First-principles data

1. Ru2CoPtAl4 [Cmmm]: HSE06 DOS near EF (about ±0.4 eV) 0.240 states/eV per atom, DOS spin polarization near EF -3.28 %, largest local spin magnetic moment μ_spin 1.407 μB
2. Si6C5Ge [P-4m2], neutral C-on-Si antisite (site 1 of 3), 48-atom cell: rSCAN (remark: doubtful: the cells may differ in a second way, such as a distortion that only some of them made, so their differences needn't come from the stated change) DOS near EF (about ±0.4 eV) 0.085 states/eV per atom
3. RhPd7 [Fm-3m], Cu substituting for Rh, 1 in 4: HSEsol DOS near EF (about ±0.4 eV) 0.587 states/eV per atom, DOS spin polarization near EF -75.88 %, largest local spin magnetic moment μ_spin 1.615 μB
4. SrLaIr4Ge4 [P4/mmm], Ge-site As (site 1 of 2), sublattice concentration 1/16: HSE12s DOS near EF (about ±0.4 eV) 0.298 states/eV per atom
5. Zr2Pd9Zn [P4/mmm], Zr-site Sc, sublattice concentration 1/4: HSE06 DOS near EF (about ±0.4 eV) 0.333 states/eV per atom
6. Cu2ZnGeSTe3 [Cm], Zn-site Au, sublattice concentration 1/4: HSE12s DOS near EF (about ±0.4 eV) 0.209 states/eV per atom
7. YScCu [P4/nmm], neutral Y-on-Sc antisite, calculated in a cell of 24 atoms: r2SCAN+SOC DOS near EF (about ±0.4 eV) 1.050 states/eV per atom
8. Pd9Ag2Sn [P4/mmm], Sn-site Cd, sublattice concentration 1/4: r2SCAN DOS near EF (about ±0.4 eV) 0.815 states/eV per atom